Simulation summary

As substituting for Ga near the interface of Al2O3 with the cation-terminated In0.5Ga0.5As(001) surface, 9.3 Å into the In0.5Ga0.5As from interface 2, the lower cation-terminated (001) face of In0.5Ga0.5As against Al2O3, at a site bonded to 4 As
functional: HSE
remark: one site in one model
total spin magnetic moment (q = +2): 0.00 μB
minimum bond length at the As atom (As–As bond), charge state +2: 2.485 Å
IAO atomic charge of As for the defect in charge state +2: 0.33 e

Rh interstitial in a-Hf2Si2O5N2, net charge 0, mean of the cells
functional: PBEsol on r2SCAN geometries
remark: not checked against measurements; a learned potential made the glass
migration barrier over 10 Å from the lowest-energy site: 2.11 eV

amorphous mixed oxide of indium, gallium and zinc in the atomic proportions 2:3:1, In atom (bonded to 5 O; 3.94 Å from the defect) at interstitial H (charge +1; as a hydroxyl; nearest metals Ga at 2.6 Å, Ga at 2.6 Å, In at 2.7 Å, Zn at 2.8 Å and Ga at 2.8 Å)
functional: HSE06 on r2SCAN geometries
remark: such values missed their lab check, which had only other elements; a learned potential made the glass; includes a lasting rearrangement of the glass
C_Q (e²qQ/h) of ¹¹⁵In: -330 MHz

atomic N adsorbed on α-quartz SiO2(10-10) with 7.6 vicinal silanols per nm², adsorbate density 0.76 nm^-2
functional: r2SCAN+rVV10
remark: this method missed its lab check; at best metastable, as a reacted form is lower in r2SCAN+rVV10; a bond of the surface opens
E_ads (negative for stable adsorption): -0.27 eV
adsorption energy relative to ½ N2: 4.53 eV

initially bare Si(111), with adatoms and rest atoms (2×2), after adsorbing 10.4 I per nm², reaction 1/2 I2(g) → I(surface), 1.53 nm² cell
functional: r2SCAN+rVV10
remark: this method missed its lab check on metals; a rebuilt layer, which a real surface needn't reach
mean ΔE_rxn from zero up to this coverage: -1.28 eV
coverage-averaged reaction energy, 7.8 nm⁻² → this coverage: -0.03 eV

bilayer of GaSe-type Ga2SeTe (Te-Ga-Ga-Se from the bottom) on ZrSe2 sliding from AbC AccA to AbC BaaB stacking, sites labeled bottom to top, uppercase for anions and lowercase for cations, strained to the same lattice parameter
functional: LDA
remark: not checked against measurements; rough, as the gap is nearly or fully closed; the LDA lacks long-range dispersion
interlayer binding energy (in AbC AccA stacking): 13.64 meV/Å²

germanium, cobalt interstitial defect (Co_i), charge state +1, 2 unpaired electrons, free-carrier scattering neglected, defect concentration 1 × 10²⁰ cm⁻³
functional: r2SCAN + T-matrix and Boltzmann transport
remark: this method missed its lab check on dopants that give free carriers; leaves out scattering by the defect's spin or reorientation
mode-averaged phonon-defect scattering rate at 0.5 THz with only the interatomic force constants (IFCs) perturbed: 0.0022 ns⁻¹
mode-averaged phonon-defect scattering rate at 1 THz with only the interatomic force constants (IFCs) perturbed: 0.036 ns⁻¹
mode-averaged phonon-defect scattering rate at 1.5 THz with only the interatomic force constants (IFCs) perturbed: 0.35 ns⁻¹
mode-averaged phonon-defect scattering rate at 2 THz with only the interatomic force constants (IFCs) perturbed: 9.2 ns⁻¹
mode-averaged phonon-defect scattering rate at 3 THz with only the interatomic force constants (IFCs) perturbed: 13 ns⁻¹
mode-averaged phonon-defect scattering rate at 4 THz with only the interatomic force constants (IFCs) perturbed: 18 ns⁻¹

the aqueous oxidation of the Si-C bond of Si(OSiH3)(OH)2-CH3 (a cluster model of a low-k organosilicate) by HO2⁻, 3 further explicit waters, etchant at 1 mol/L, multistep oxidation
functional: PBE0-D3(BJ)/SMD//B3LYP-D4
remark: this method missed its lab check
ΔG(separated reactants → reactant complex) at 25 °C: -15.7 kJ mol⁻¹
Gibbs free energy of the first transition state (Si-O bond formation) relative to the separated reactants at 25 °C: 40.8 kJ mol⁻¹
ΔG(INT) vs. separated reactants (adduct, 25 °C): 18.3 kJ mol⁻¹
ΔG(TS2) relative to separated reactants at 25 °C, C–O forms, Si–C breaks, O–O breaks and H transfers: 101.8 kJ mol⁻¹
Gibbs energy ΔG of the post-reactive complex relative to the reactants at infinite separation (25 °C): -330.4 kJ mol⁻¹

B-site-doped BP (F-43m) with 6.7×10²⁰ Sn atoms per cm³ (1.56% of that sublattice), periodic dopants in charge state q = 0, undoped lattice parameters from r2SCAN, w/o SOC
functional: HSE06 on r2SCAN geometries
remark: this method missed its lab check
calculated dopant-induced band-gap change ΔEg between host-derived band edges: -0.096 eV

Si2Cl6 adsorbed on the clean Ti(0001) surface, molecularly adsorbed at 0.84 per nm²
functional: r2SCAN+rVV10
remark: the slab's magnetism is unchecked; the slab's magnetism is probably much exaggerated; at best metastable, as a reacted form is lower in r2SCAN+rVV10; some Bader basins are ill defined
total Bader charge summed over the adsorbate atoms, net of nuclear charge: -0.26 e

hydroxylated monoclinic HfO2(-111), with 2.3 terminal OH and 2.3 bridging OH per nm², band of the Hf-O stretch of O bonded to Hf and Mo (mixed with the antisymmetric Hf-O stretch of O bonded to three Hf and Mo; Mo-O stretch of O bonded to three Hf and Mo; one mode per cell) at the reacting site before the step O-MoO2Cl* + H2O → O-MoO2(OH)* + HCl (earlier: MoO2Cl2 binds at O-H and loses Cl as HCl), 1.3 nm² cell
functional: GGA-PBEsol
remark: not checked against measurements; less sure, as it couples to atoms that were held
IR intensity per cell with the field normal to the surface: 12 km/mol

amorphous mixed oxide of indium, gallium and zinc in the atomic proportions 1:3:2, Ga atom (bonded to 5 O; 1.99 Å from the defect) at an O vacancy with one H 3.9 Å away (charge -1; as H on metal; the missing O was bonded to 1 Ga and 3 Zn; the metals nearest to the vacant site are Ga at 1.6 Å, Zn at 1.6 Å, Ga at 2.0 Å, Ga at 3.2 Å and Ga at 3.3 Å)
functional: LAK on r2SCAN geometries
remark: such values missed their lab check; a learned potential made the glass; it may ionize in a larger cell; metals trap two of the electrons, and in HSE06 such forms are almost never as stable as charge +1
C_Q (e²qQ/h) of ⁷¹Ga: -15.6 MHz